Simulation summary

| Compound | Symmetry | Method | Result |
|---|---|---|---|
| Fr2NbOF5 | I4mm | DFT-r2SCAN | EFG tensor eigenvalue Vzz for O -5.38 ×10²¹ V/m²; (Vxx − Vyy)/Vzz at the O site 0.00; O quadrupolar coupling constant CQ (absolute value) 3.33 MHz; highest nuclear quadrupole resonance frequency of oxygen 0.999 MHz |
| SrZrV2O8 | P-3m1 | DFT-r2SCAN | EFG tensor eigenvalue Vzz for Sr -10.2 ×10²¹ V/m²; (Vxx − Vyy)/Vzz at the Sr site 0.00; Sr quadrupolar coupling constant CQ (absolute value) 75.3 MHz; highest nuclear quadrupole resonance frequency of strontium 12.6 MHz; EFG tensor eigenvalue Vzz for Zr -8.59 ×10²¹ V/m²; (Vxx − Vyy)/Vzz at the Zr site 0.00 |
| Na3Ca2RhO6 | C2/m | DFT-r2SCAN | EFG tensor eigenvalue Vzz for Ca 2.53 ×10²¹ V/m²; (Vxx − Vyy)/Vzz at the Ca site 0.01; Ca quadrupolar coupling constant CQ (absolute value) 2.50 MHz; highest nuclear quadrupole resonance frequency of calcium 0.536 MHz; EFG tensor eigenvalue Vzz for Rh 13.3 ×10²¹ V/m²; (Vxx − Vyy)/Vzz at the Rh site 0.04 |
| Fe2CoAl | Immm | DFT-r2SCAN | EFG tensor eigenvalue Vzz for Al 0.92 ×10²¹ V/m²; (Vxx − Vyy)/Vzz at the Al site 0.62; Al quadrupolar coupling constant CQ (absolute value) 3.27 MHz; highest nuclear quadrupole resonance frequency of aluminum 0.920 MHz |